NaOsO3 (Pnma), (100) surface, 8.0 Å film by HSEsol+SOC (remark: doubtful: it includes the strain energy of another functional's geometry) -> specific surface energy 1.35 J/m2
Hf2MnRh (P4/mmm), (110) surface, 11.2 Å film by PET-OMat-S (machine-learned potential) -> specific surface energy 2.04 J/m2
Ru3Ir2Co (No. 164), (10-10) facet, 6.9 Å thin film by r2SCAN+rVV10 (remark: doubtful: it includes the strain energy of another functional's geometry) -> specific surface energy 3.31 J/m2
Zr4IrPt (No. 124), (101) facet, 6.3 Å thin film by optB88-vdW (remark: doubtful: it includes the strain energy of another functional's geometry) -> specific surface energy 2.02 J/m2
Na5H4F (No. 12), (100) facet, 9.7 Å thin film by HSE06 -> specific surface energy 0.72 J/m2
Sr3Mg2Zn7 (No. 12), (100) facet, 9.3 Å thin film by PBEsol -> specific surface energy 0.73 J/m2
scandium dioxide (No. 12), (010) facet, 10.1 Å thin film by HSE06 -> specific surface energy 1.45 J/m2
Ta2W3Mo4 (No. 164), (11-20) facet, 6.7 Å thin film by PBEsol -> specific surface energy 3.39 J/m2
Mn8Co (No. 139), (101) facet, 9.4 Å thin film by MEAM (force field) -> specific surface energy 1.61 J/m2
AuIn2SnBi (P3m1), (11-20) surface, 4.5 Å film by r2SCAN+SOC (remark: doubtful: it includes the strain energy of another functional's geometry) -> specific surface energy 0.41 J/m2
Mn2Pd3 (No. 139), (001) facet, 15.5 Å thin film by PBEsol (remark: not the ground state) -> specific surface energy 1.63 J/m2
Ca3PtGa3Sn2 (No. 189), (10-10) facet, 18.7 Å thin film by r2SCAN+SOC (remark: doubtful: it includes the strain energy of another functional's geometry) -> specific surface energy 0.81 J/m2
HfFe2Ge (Fm-3m), (110) surface, 4.2 Å film by r2SCAN (remark: doubtful) -> specific surface energy 1.64 J/m2
Ni6In2N (No. 225), (111) facet, 13.0 Å thin film by LDA (remark: doubtful: it includes the strain energy of another functional's geometry) -> specific surface energy 1.73 J/m2
MnCoZn2 (No. 139), (100) facet, 7.3 Å thin film by LDA (remark: doubtful: it includes the strain energy of another functional's geometry) -> specific surface energy 2.51 J/m2
Ca4InSb (P4/mmm), (101) surface, 17.2 Å film by MS-PBEl (remark: doubtful: it includes the strain energy of another functional's geometry) -> specific surface energy 0.41 J/m2